Simulation summary

Compound; Space group; Case; expt.; Method; Remark; Result
BaTa2O6 (barium metatantalate); P-31m; under biaxial strain of +3% in the (11-20) plane; -; HSE06+BSE; -; "lowest direct exciton binding energy 1.209 eV; energy of the first bright exciton 4.785 eV; refractive index at λ = 589 nm from the Bethe–Salpeter equation 2.071"
CsZnSbBr4Cl2; C2; -; -; LDA; doubtful: it includes the strain energy of another functional's geometry; energy of mixing ΔE_mix (reference states: CsZnSbCl6 and CsZnSbBr6, both in space group P312) -1.715 meV/atom
Fe8Ga; I4/mmm; -; -; PBEsol; -; "vt (polycrystal) 3.366 km s⁻¹; Debye temperature from elastic constants 501.2 K"
SrPb3S4; Cmmm; -; -; HLE17; doubtful; electron effective mass 0.25 m_0
Na2SnSTe2; P3m1; -; -; r2SCAN+SOC; doubtful; DOS within ~0.2 eV of EF 0.542 states/eV per atom
ilmenite-type LiNbO3; R-3; -; LiNbO3 (R3c): electronic permittivity 4.5 (single crystal, at 1060 nm, square of refractive index at 1.06 um), refractive index 2.2 (at 1550 nm), size of the birefringence 0.09 (single crystal, at 589 nm); r2SCAN+D3(BJ)-ATM; -; "lowest optical phonon frequency at Γ (imaginary shown as negative) 175.7 cm⁻¹; mean electronic dielectric constant ε∞ 4.183; long-wavelength refractive index n∞ averaged over polarisation directions 2.045; birefringence n∥ − n⊥ relative to the optic axis -0.387"
Sr2Al2Si2P5N; P1; -; -; PET-OMAD-S (machine-learned potential); -; bulk modulus K 77 GPa
Li3H2F; P-3m1; -; -; vdW-DF-cx; -; bulk modulus K 46 GPa